First-principles data

compound  space group  method  shear modulus μ [GPa]  Young's modulus [GPa]
Sn3Ca4Te7  R-3m, #166  r2SCAN+rVV10  26  66
Al2CoTe4  P-3m1, #164  r2SCAN+rVV10  18  45
MoZrN2  Pnma, #62  r²SCAN  188  466
RuRe3Ti5  P3m1, #156  r²SCAN  96  250
HgTiTeO6  P312  r²SCAN  29  82
WCoBa2O6  Fm-3m, #225  r2SCAN+U  68  175
Ni4SiO6  Pmma, #51  r2SCAN+U  97  248
MoLu3La3Sb2  P-62m, #189  PBEsol  34  87
MgAc2O4  I4/mmm, #139  r²SCAN  81  204
ScCa2NaSb2N6  C2/m, #12  r2SCAN+rVV10  106  258
Al14Zr4Ba4Te  P4/mmm, #123  r²SCAN  25  65
NiCo2Te6  C2/m  r²SCAN  40  101
Zr16Cu7N16Se12  R3m, #160  r²SCAN  64  166
pyrochlore Sn2Lu2O7  -  r2SCAN+U  105  267
Ga4In4Zn5S17  I-4, #82  r2SCAN+rVV10  26  66
HfCu4Ag  F-43m  r²SCAN  73  190
InBiNa2Te4  R-3m, #166  r2SCAN+rVV10  20  49
MgSb6  C2/m, #12  r2SCAN+rVV10  10  24
CrGa2Te3  R3m, #160  r2SCAN+D4  8  23
RbMgSb  P4/nmm  r²SCAN  14  35
Na5In2Ga3O10  C2/m  r2SCAN+rVV10  76  190
In2Ag2SeS3  C2, #5  r2SCAN+rVV10  13  36
Ni3CsGe4  R-3m, #166  PBEsol  22  52
LiSn4S8  F-43m  r²SCAN  22  58
Al8O7Cl8  Cmm2  r2SCAN+rVV10  34  82
ReAl3O6  R-3, #148  r²SCAN  155  388
ZnPt2  P2/m, #10  r²SCAN  68  184
SnRu4Ta2Ge  P-3m1, #164  r²SCAN  65  178
LaAs2  P21/c, #14  PBEsol  40  100
HfPb2O6  Pbcn, #60  r²SCAN  60  158
Hf5Ca12GeO24  P2/m, #10  r²SCAN  76  192
Ga3FeO6  P-1, #2  r2SCAN+U  70  184